DFT-PBEsol gives Mn solute at the Σ17 (530)[001] symmetrical tilt GB in bcc Mo (areal solute density 1/0.87 nm⁻²) (remark: the same calculation in r2SCAN missed its lab check) a segregation energy at the preferred site with respect to the substitutional position in bulk Mo (negative = exothermic) of -0.66 eV.